{"compound": "ZrSc5VTe2", "space_group": "Amm2", "method": "r2SCAN", "volume [Å³ per atom]": 22.7}
{"compound": "wurtzite gallium phosphide(10-10)", "space_group": "P6_3mc", "system": "6.6 Å thick layer", "observed": "GaP (F-43m): surface energy 0.94 J/m² ((110) face, fracture energy, fracture experiments)", "method": "PBEsol", "surface energy σ [J m-2]": 0.74}
{"compound": "rhombohedral ordered In0.5Ga0.5P(11-20)", "space_group": "R-3m", "system": "7.5 Å thick layer", "method": "SevenNet-0 (machine-learned potential)", "surface energy σ [J m-2]": 0.48}
{"compound": "trigonal K2GeF6 (potassium hexafluorogermanate)", "space_group": "P-3", "system": "neutral vacant F site (VF), simulation box of 27 atoms", "method": "PBEsol", "net magnetic moment of the simulation cell (spin only) [μ_B]": 1, "largest local spin magnetic moment μ_spin [μ_B]": 0.227}
{"compound": "β-zirconium nitride chloride", "system": "nanosheet, thickness of 2 layers", "method": "r2SCAN", "harmonic average of the effective mass of holes over crystal directions [m₀]": 1.375}
{"compound": "Mn2ZnAl", "space_group": "P4/mmm", "system": "(110) surface, 5.7 Å film", "method": "PBEsol", "mean distance to the closest neighbouring atom [Å]": 2.559, "film thickness t from the outermost nuclear positions [Å]": 4.052, "min. internuclear distance [Å]": 2.535}
{"compound": "TlPbI3", "space_group": "Cmcm", "system": "Se substituting for I (site 1 of 2), 8.33% Se", "method": "PBEsol", "remark": "doubtful", "net magnetic moment of the simulation cell (spin only) [μ_B]": 0.245, "largest local spin magnetic moment μ_spin [μ_B]": 0.057}
{"compound": "hexagonal ordered In0.5Ga0.5Se", "space_group": "P6_3mc", "system": "nanosheet, 1 layer thick", "method": "HSE06@PBE", "theoretical bandgap energy [eV]": 2.34}
{"compound": "orthorhombic PdSeS", "space_group": "P2_12_12_1", "system": "neutral Se-on-S antisite defect (SeS), 24-atom cell, μi = μi(pure element)", "method": "PBEsol", "formation energy E_f [eV]": 0.10}
{"compound": "rhombohedral Zn3InGaO6", "space_group": "R3m", "method": "PBEsol", "unit-cell parameter a [Å]": 3.288, "cell length c [Å]": 41.37}
{"compound": "HfSnS2Se2", "system": "Sb substituting for Sn in a sheet, 16.7% Sb", "method": "rev-vdW-DF2", "workfunction [eV]": 6.40}
{"compound": "trigonal InGaPSb(11-20)", "space_group": "P3m1", "system": "4.2 Å thick layer", "method": "PBEsol", "mean distance to the closest neighbouring atom [Å]": 2.421, "film thickness t from the outermost nuclear positions [Å]": 2.853, "min. internuclear distance [Å]": 2.301}
{"compound": "cubic TiFe", "space_group": "Pm-3m", "system": "Pt at the Fe position (PtFe), on 1 of 16 sublattice sites", "method": "SevenNet-0 (machine-learned potential)", "substitutional energy [eV]": -0.73}
{"compound": "monoclinic RbFeTe2", "space_group": "C2/c", "system": "neutral vacant Te site (VTe), simulation box of 32 atoms", "method": "PBE", "net magnetic moment of the simulation cell (spin only) [μ_B]": 0.001, "largest local spin magnetic moment μ_spin [μ_B]": 2.955}
{"compound": "Sn3S4TeSe", "space_group": "P3m1", "method": "HSE06", "theoretical bandgap energy [eV]": 0.00}
{"compound": "alumotantite (aluminum tantalate)", "system": "(010) surface plane, 11.3 Å thick layer", "method": "r2SCAN", "electron affinity [eV]": 3.48}
{"compound": "orthorhombic Ti4SnGeO12", "space_group": "C222", "method": "PBEsol", "remark": "doubtful: the cell and its end members may not have kept one structure", "ΔE_mix vs. C222 Ti2SnO6 and C222 Ti2GeO6 [meV per atom]": 2.606}
{"compound": "cubic Cs2AgGaF6(110)", "space_group": "Fm-3m", "system": "9.5 Å thick layer", "method": "PBE+D3", "theoretical bandgap energy [eV]": 2.66}
{"compound": "HfZrC2", "space_group": "R-3m", "method": "revPBE", "density of states N(E) averaged over approximately EF ± 0.4 eV [states/eV per atom]": 0.138}
{"compound": "monoclinic Li2GaAlO4", "space_group": "C2/m", "method": "LDA", "remark": "doubtful", "harmonic average of the effective mass of holes over crystal directions [m₀]": 1.167}
{"compound": "half-Heusler NiMnSb", "system": "Ge at the Sb position (GeSb), 12.5% Ge-doped", "method": "PBEsol", "density of states N(E) averaged over approximately EF ± 0.4 eV [states/eV per atom]": 0.304, "spin polarisation near the Fermi level [%]": 69.32, "net magnetic moment of the simulation cell (spin only) [μ_B]": 31, "largest local spin magnetic moment μ_spin [μ_B]": 3.615}
{"compound": "L12 Fe3Pt(111)", "system": "8.5 Å thick layer", "method": "PW91", "magnetization M [μ_B/atom]": 2.20}
{"compound": "Bi2OSe2", "space_group": "P4/nmm", "system": "(100) surface, 6.1 Å film", "method": "MACE-MPA-0 (machine-learned potential)", "surface energy σ [J m-2]": 0.49}
{"compound": "cubic CdPt3(111)", "space_group": "Pm-3m", "system": "6.9 Å thick layer", "method": "PBEsol", "mean distance to the closest neighbouring atom [Å]": 2.766, "film thickness t from the outermost nuclear positions [Å]": 5.073, "min. internuclear distance [Å]": 2.752}